Within r2SCAN+rVV10//rev-vdW-DF2, the conversion of adsorbed CH3C(C)OH and adsorbed oxygen into adsorbed CH3C(C)O and adsorbed OH on Ru(0001) (remark: the same calculation in rev-vdW-DF2 missed its lab check; no saddle was found on the path; the top lies below the separated reactants or products) is found to have an Ea along the proposed path (from separately adsorbed reactants) of 0.41 eV.

Within hybrid DFT (HSE06), In on Sn's site in free-standing monolayer 1T-SnS2 is found to have a q at EF = E_VBM + Eg/2 of -1 e, a q_max (stable charge states) of 1 e and a lowest stable charge state of -1 e.

Within hybrid DFT (HSE06), the hydrogen-fluorine pair (H_i–F_i) in monoclinic HfO2 (charge +1, spin 1/2, about C1 symmetry, nucleus: Hf with 7 O at 2.07 to 2.20 Å, 2.17 Å from the atom with the most spin) (remark: the isotropic part lacks core polarization) is found to have a hafnium-177 hyperfine interaction tensor eigenvalue closest to zero of -17.3 MHz, a ¹⁷⁷Hf principal hyperfine coupling constant (middle by magnitude) of -18.4 MHz and a largest-magnitude principal value of the ¹⁷⁷Hf hyperfine tensor of -20.2 MHz.

A substrate-free layer, 3.08 nm thick, parallel to the (111) plane of Rh (space group Fm-3m, #225) (14 atomic layers, 300 K, current along [1-21]) was studied in RPBE on rescaled r2SCAN geometries (remark: not checked against measurements; functionals differ widely on its moments), where its conductance per unit width in the ballistic limit equals 70.2 G₀/nm, its conductance per unit cross-section in the ballistic limit equals 1.75 ×10¹⁵ S/m², its conductance per unit cross section relative to bulk in the ballistic limit equals 0.775 and its electrical conductivity normalized to the bulk value for the same constant relaxation time equals 0.650.

Nb on In's site in ZnInGaO4 (space group R3m) was studied in r2SCAN with HSE06 band edges + a polaron self-interaction correction, where its zero-phonon energy for hole capture at a centre of charge +1 equals 2.54 eV, its lattice relaxation energy for hole capture by the +1 charge state equals 0.79 eV, its mean phonon energy ħω for hole capture at q = +1 equals 69 meV, its lower bound on the electron–phonon coupling strength (Huang–Rhys S) for hole capture at defect charge +1 equals 11.5, its classical hole capture barrier (q = +1) equals 0.97 eV and its spectral width of the emission at T = 300 K (h⁺ capture, initial q = +1) equals 0.59 eV.

A Cl atom (in Cl3H2HfO2Y; bonded to Hf; accepting an H bond from O; one of 3 alike) of the adsorbed product of the step Y-O-H* + HfCl4 → Y-O-HfCl3* + HCl (earlier: YCp3 binds at O-H and loses Cp as CpH, then H2O replaces the grafted group's Cp with OH, releasing CpH (twice)) on hydroxylated α-cristobalite SiO2(101) (single silanols, 4.9 OH/nm²) (coverage 0.61 per nm²) was studied in PBEsol ΔSCF on r2SCAN+rVV10 geometries (remark: its lab check passed, but had no case like this; one OH had gained or lost an atom beforehand, which the equation doesn't show; the product may have lower forms), where its EB(Cl 2p3/2) (adsorbate-free surface E_vac = 0, calibrated to one experimental line) equals 205.37 eV.

Within B3LYP-D4/C-PCM, the first transition state in the aqueous cleavage of the B-O bond of B(OH)2-OSi(OH)3 (a cluster model of borosilicate glass) by OH⁻ (3 further explicit waters, etchant at 1 mol/L, associative path; at this point: B-O forms and H transfer) is found to have a B-O bond distance (bond to the leaving group) of 1.406 Å, a magnitude of the imaginary vibrational frequency of 251 cm⁻¹, a length of the forming B–O bond of 1.895 Å and a forming bond–leaving group bond angle of 101 °.

the aqueous cleavage of the Si-N bond of Si(NH2)3-N(SiH3)2 (a cluster model of silicon nitride) by water (helped by ethylenediamine) (3 further explicit waters, etchant at 1 mol/L, associative path) was studied in LC-ωPBE-D3(BJ)/SMD//B3LYP-D4 (remark: this method missed its lab check), where its ΔG(separated reactants → reactant complex) at 25 °C equals 17.5 kJ mol⁻¹, its free energy of TS1 (Si–O formation with H transfer) relative to the isolated reactants at 25 °C equals 63.4 kJ mol⁻¹, its Gibbs free energy of the first intermediate (adduct) relative to the separated reactants at 25 °C equals 57.7 kJ mol⁻¹, its ΔG‡(TS2, H transfer) measured from the separated reactants at 25 °C equals 61.9 kJ mol⁻¹, its relative Gibbs energy of the adduct INT2 (25 °C, separated reactants as zero) equals 1.2 kJ mol⁻¹ and its ΔG(separated reactants → Si-N cleavage TS3) at 25 °C equals 79.3 kJ mol⁻¹.